First-principles data

| Formula | Symmetry | Method | Remark | Formation energy per atom [eV per atom] |
|---|---|---|---|---|
| SnSiO4 | F-43m | DFT (PBEsol) | doubtful: it includes the strain energy of another functional's geometry | -2.04 |
| GeTiSe₄ | Cmmm, #65 | DFT (PBE) | - | -0.45 |
| CoAg₃Cu₂Sn₆ | P3̄m1, #164 | DFT (PBE) | doubtful: it includes the strain energy of another functional's geometry | 0.04 |
| Ta3NbN4 | C2/c | PET-OMat-S (machine-learned potential) | - | -1.10 |